## trigonal MnFeNi (space group P3m1)
SevenNet-l3i5 (machine-learned potential) results
bulk modulus B: 208 GPa

## trigonal Sc3Ga5BAl3N12 (space group P31m)
PBEsol results
bulk modulus B: 182 GPa

## rhombohedral AlB3SbAs3 (space group R3m)
PET-OMAD-S+D3(BJ) (machine-learned potential) results
bulk modulus B: 104 GPa

## tetragonal Co2Ni2AlIn3 (space group I4mm)
PET-OMat-S (machine-learned potential) results
bulk modulus B: 127 GPa

## cubic K2LiAlF6
PBE results
bulk modulus B: 48 GPa

## orthorhombic Al3AsP2 (space group Cmc21)
PET-OMat-S (machine-learned potential) results
bulk modulus B: 77 GPa

## monoclinic SnPtS2Se2 (space group Pm)
SevenNet-l3i5+D3(BJ) (machine-learned potential) results
bulk modulus B: 44 GPa

## In3AlGaN5 (space group Cm)
GFN1-xTB (tight binding) results
bulk modulus B: 84 GPa

## NiAl7 (space group I4/mmm)
MACE-MPA-0 (machine-learned potential) results
bulk modulus B: 98 GPa

## tetragonal Cs2SnBrCl5 (space group I4mm)
PET-OMat-S (machine-learned potential) results
bulk modulus B: 8 GPa

## orthorhombic Ti3CoPd2Ge3 (space group Amm2)
PBE results
bulk modulus B: 155 GPa

## rhombohedral ScIn3O6 (space group R3)
MACE-MPA-0+D3(BJ) (machine-learned potential) results
bulk modulus B: 163 GPa

## orthorhombic Hg2Zn3S4Se (space group Imm2)
Stillinger-Weber (force field) results
bulk modulus B: 75 GPa

## orthorhombic ZrW2N3 (space group Cmc21)
PET-MAD-S 1.6 (machine-learned potential) results
bulk modulus B: 296 GPa

## rhombohedral HgGaAlO4 (space group R3m)
PBEsol results
bulk modulus B: 170 GPa

## hexagonal Na3Ba3BiP2 (space group P-6)
SevenNet-l3i5 (machine-learned potential) results
bulk modulus B: 30 GPa